{"compound": "LuNi2Ge2", "space_group": "I4/mmm", "method": "r²SCAN + SOC", "remark": "not checked against measurements", "electron-phonon coupling constant λ": 0.483, "transport electron-phonon coupling constant λ_tr (along a)": 0.576, "transport electron-phonon coupling constant λ_tr (along c)": 0.492, "logarithmic average phonon energy ω_log [meV]": 12.2}
{"compound": "HF-adsorbed β-Ga2O3(010) (rearranged, initially clean, 2.9 molecules/nm²)", "system": "1.37 nm² cell", "method": "r²SCAN+rVV10", "remark": "a rebuilt layer, which a real surface needn't reach", "shift of the vacuum level from the unmodified surface (against the potential deep in the slab) [eV]": -1.35}
{"compound": "gaseous V(OiPr)", "system": "name: isopropoxovanadium", "method": "B2GP-PLYP-D3(BJ)//ωB97X-D3(BJ)", "remark": "not checked against measurements", "vertical ionization energy [eV]": 6.46, "adiabatic ionization energy [eV]": 6.21, "vertical electron affinity [eV]": 0.60, "adiabatic electron affinity [eV]": 0.72, "anion vertical detachment energy [eV]": 0.75}
{"compound": "Ni5Al3", "space_group": "Cmmm, orthorhombic", "system": "atomic site-swapping disorder, long-range order parameter 0.76, where 1 is ordered and 0 random", "method": "GGA-PBEsol", "remark": "a cell changed shape, which a film might not allow", "density [g/cm³]": 6.80, "volume change from the perfect crystal with as many sites (uncertain by 0.5 points or more) [%]": 1.3}